Calculations on cubic vanadium(II) phosphate (space group P4332) with DFT-HSE06 yield a calculated minimum vertical gap between the valence and conduction bands of 3.81 eV, a calculated density of 4.23 g/cm3 and an energy above the lowest-energy combination of other phases of 50 meV atom⁻¹.
With DFT-r2SCAN, we obtain for trigonal HgK3Pd8 (space group P3m1) a compression modulus of 79 GPa.
Calculations on tetragonal CoO10Ta3Ti (space group P42nm) with DFT-r2SCAN yield a heat of formation of -2.87 eV atom⁻¹.
With DFT-r2SCAN, we obtain for Sc2Zr7N10 (space group P63/mmc) a heat of formation of -1.86 eV atom⁻¹.
Calculations on monoclinic As14CdCs4 (space group C2) with r2SCAN+rVV10 yield a calculated E_gap of 1.59 eV.
With DFT (LDA), we obtain for orthorhombic magnesium silicon nitride (100) (space group Pna21) a specific surface energy of 2.20 J/m².
Calculations on a neutral N vacancy in WN (space group Pm-3m) (N-rich) with DFT-r2SCAN yield an E_f of 3.13 eV.
Calculations on an interstitial H atom (H_i) in wurtzite beryllium telluride with the study of a defect in DD-RSH-CAM (with r2SCAN+rVV10's lattice and size correction) yield an E_C − E_D (DD-RSH-CAM) of 2.33 eV, an E_A − E_VBM of the defect (DD-RSH-CAM) of 0.79 eV, a deepest defect level from the nearest band edge (DD-RSH-CAM) of 0.79 eV and a DD-RSH-CAM formation energy of H_i⁺ at the VBM referenced to H2 gas of 1.65 eV.